- cubic ZrRhNiIn (space group F-43m, #216), Ag(In), 1 in every 8 substituted: DFT-r2SCAN lattice parameter along the a axis 6.379 Å, ⟨dNN⟩ (dopant site, 8-fold coordination) 2.791 Å, volumetric strain based on volume per atom -0.589 %
- monoclinic AlB2P2As (space group C2, #5): DFT-HSE06 lattice parameter along the a axis 10.78 Å, cell parameter along the b axis 4.937 Å, c 7.003 Å, density 3.456 g/cm³, mean NN distance 2.069 Å, ∠(a, c) of the conventional cell 106.9 degrees
- rutile TiO2 (space group P42/mnm), Lu substituting for Ti, 1 in 8: DFT-PBEsol lattice parameter along the a axis 4.655 Å, c 2.999 Å, ⟨dNN⟩ (dopant site, 6-fold coordination) 2.152 Å, volumetric strain based on volume per atom 4.858 %
- trigonal Ge2Si (space group P-3m1, #164), Bi(Ge) (site 1 of 4), 1 in every 24 substituted: DFT-r2SCAN lattice parameter along the a axis 3.987 Å, c 19.42 Å, ⟨dNN⟩ (dopant site, 4-fold coordination) 2.667 Å, volumetric strain based on volume per atom 2.264 %
- Ba4AgP (space group P2/m): DFT-r2SCAN lattice parameter along the a axis 7.902 Å, cell parameter along the b axis 4.690 Å, c 8.278 Å, density 3.725 g/cm³, mean NN distance 3.197 Å, mean interatomic distance between phosphorus and its 6 nearest neighbouring atoms 3.187 Å
- Ti2W4CN5 (space group P3m1): DFT-r2SCAN lattice parameter along the a axis 2.879 Å, c 16.87 Å
- monoclinic Hg4BeSTe4 (space group Cm, #8): DFT-r2SCAN (remark: doubtful: the k-mesh, or the interpolation on it, may be too coarse) lattice parameter along the a axis 7.635 Å, c 18.43 Å
- monoclinic Sn5S6Se4 (space group Cm, #8), Ga(Sn) (next to 6 S), 1 in every 10 substituted: r²SCAN+D3(BJ) lattice parameter along the a axis 13.44 Å, cell parameter along the b axis 3.709 Å, c 14.22 Å, ⟨dNN⟩ (dopant site, 6-fold coordination) 2.503 Å, volumetric strain based on volume per atom -3.360 %
- tetragonal NbAu2 (space group I4/mmm, #139): DFT-r2SCAN lattice parameter along the a axis 2.911 Å, c 12.35 Å, density 15.45 g/cm³, mean NN distance 2.874 Å, shortest interatomic contact 2.874 Å
- orthorhombic MnFe3Ni (space group Fmm2, #42): DFT-PBEsol lattice parameter along the a axis 2.881 Å, cell parameter along the b axis 3.820 Å, c 19.44 Å, density 8.728 g/cm³, mean NN distance 2.392 Å, mean interatomic distance between nickel and its 14 nearest neighbouring atoms 2.556 Å
- SnGe5Se5Te (space group P3m1): DFT-PBEsol lattice parameter along the a axis 4.005 Å, c 20.09 Å
- IrPdNi2Si2 (space group P4mm), Ge substituting for Si (next to 1 Ir, 4 Ni and 4 Pd), 1 in 8: DFT-r2SCAN lattice parameter along the a axis 3.505 Å, c 6.077 Å, ⟨dNN⟩ (dopant site, 9-fold coordination) 2.479 Å, volumetric strain based on volume per atom 0.895 %
- orthorhombic TeO2 (space group Ima2, #46): DFT-PBEsol lattice parameter along the a axis 6.920 Å, cell parameter along the b axis 13.07 Å, c 4.340 Å
- cubic WCrMn4 (space group F-43m, #216), Sb(Cr), 1 in every 4 substituted: DFT-PBEsol lattice parameter along the a axis 6.555 Å, ⟨dNN⟩ (dopant site, 16-fold coordination) 2.803 Å, volumetric strain based on volume per atom 2.313 %
- CdZn5S4Te2 (space group P3m1), Se substituting for Te (site 1 of 2), 1 in 8: DFT-r2SCAN lattice parameter along the a axis 4.026 Å, c 19.84 Å, ⟨dNN⟩ (dopant site, 4-fold coordination) 2.450 Å, volumetric strain based on volume per atom -1.029 %
- C40 CrSi2 (space group P6222), Ir substituting for Cr, 1 in 9: DFT-r2SCAN lattice parameter along the a axis 4.382 Å, c 6.382 Å, ⟨dNN⟩ (dopant site, 10-fold coordination) 2.555 Å, volumetric strain based on volume per atom 2.096 %